[PBEsol] trigonal SrNiSeO6 (P312, No. 149): hole effective mass mh* harmonically averaged over directions = 2.782 m0, modulus of rigidity (Hill average) = 56.58 GPa, Young's modulus E in the Hill approximation = 146.1 GPa, single-crystal elastic constant C11 = 244.2 GPa, single-crystal elastic constant C12 = 98.79 GPa